Compound & Space group & Method & Cell parameter a [Å] & Unit-cell edge length c [Å] \\
\hline
Ti$_6$GeSi$_2$ & P31m, no. 157 & r2SCAN meta-GGA & 6.901 & 3.459 \\